Calculations on YTaN2O [P4mm] with SevenNet-l3i5+D3(BJ) (machine-learned potential) yield a lowest optical phonon at the zone centre (negative if imaginary) of 72.42 cm⁻¹.
With PET-OMat-S (machine-learned potential), we obtain for monoclinic Y$_{2}$Cr$_{2}$B$_{3}$ [C2/m, no. 12] a formation energy of -0.12 eV/atom.